First-principles data

compound & system & functional & remark & Bader charge on C in the ground state [e] & Q$_{Bader}$ of C (final state, incl. core-hole charge) [e] & screening electrons gained by the adsorbate with the core hole (Bader count, which overstates charge transfer) & range of initial-state C 1s core-level shifts among like atoms (max − min) [eV] \\
\hline
amorphous SiO2 with 4.1 OH per nm² & C atom (in C11H24N3Zr; bonded to 3 H and N; C-N 1.44 Å; one of 2 alike) of reacted ZrCp(NMe2)3 (turned into C11H24N3Zr (with H from the slab, on O)), coverage 0.69 per nm² & r2SCAN on r2SCAN+rVV10 geometries & one small patch, and a learned potential made the glass; the surface is metastable, as it has a lower form; other products may be lower & 0.43 & -0.71 & 0.06 & 0.08 \\